| Compound | Case | Method | Remark | Result |
|---|---|---|---|---|
| the reaction CH3CC* + O* → CH2CC* + OH* on Mo(321) | - | optB88-vdW//rev-vdW-DF2 | not checked against measurements | Δ$_{r}$E for separately adsorbed species 0.55 eV |
| elementary step MoNCl$_{4}$* + H* → MoNCl$_{3}$* + HCl* on β-Mo$_{2}$N(001) with mixed Mo/N termination | - | optB88-vdW//rev-vdW-DF2 | this method puts whole depositions too far uphill | Δ$_{r}$E for separately adsorbed species 0.87 eV |
| elementary step Al(CH$_{3}$)F$_{2}$* + * → Al(CH$_{3}$)F* + F* on Ru(0001) | - | r2SCAN+rVV10//rev-vdW-DF2 | this method puts whole depositions too far uphill | Δ$_{r}$E for separately adsorbed species 0.74 eV |
| reaction 2 NH* → NH2* + N* on N/Ti-terminated TiN(100) | - | optB88-vdW//rev-vdW-DF2 | not checked against measurements | Δ$_{r}$E for separately adsorbed species 0.47 eV |
| Cu(111) (clean surface) | reaction [C5H7O2]* + HfCpCl3 → Cl* + [C5H7O2]Hf(C5H5)Cl2* (HfCpCl3 = trichloro(cyclopentadienyl)hafnium) at a full inhibitor layer of acetylacetone (enol) (bound by Hacac → C5H7O2* + ½ H2; 2.7 per nm²), lateral cell area: 1.48 nm² | r2SCAN+rVV10 | not checked against measurements; a product has no bond to the surface, and might desorb | ΔE, separated reactants → adsorbed products -2.02 eV |
| splitting of AlH(N(CH$_{3}$)$_{2}$)* into AlH* and N(CH$_{3}$)$_{2}$* on the Al/Co termination of CoAl(110) | - | r2SCAN+rVV10//rev-vdW-DF2 | this method puts whole depositions too far uphill; the slab's lower magnetic state isn't used | Δ$_{r}$E for separately adsorbed species 0.79 eV |
| Langmuir–Hinshelwood step MoBr* + H* → Mo* + HBr* on Si-terminated Mo$_{5}$Si$_{3}$(110) | - | RPBE//rev-vdW-DF2 | this method puts whole depositions too far uphill | Δ$_{r}$E for separately adsorbed species 2.26 eV |
| OH-terminated a-WO$_{3}$ (4.1 OH/nm²) as a model for tungsten native oxide | reaction O-H* + MoCl5 → O-MoCl4* + HCl at a full inhibitor layer of (dimethylamino)trimethylsilane (bound by SiMe3(NMe2) + H* → SiC3H9* + C2H7N; 2.7 per nm²), less one molecule per cell,, lateral cell area: 1.46 nm² | rev-vdW-DF2//r2SCAN+rVV10 | not checked against measurements; a product has no bond to the surface, and might desorb; a surface atom is drawn up, over an unknown barrier; may be too low, as electrons probably enter the slab's coarsely sampled conduction band; one patch of a glass that a learned potential made | ΔE, separated reactants → adsorbed products -0.54 eV; energy of the separated products relative to the separated reactants -0.22 eV |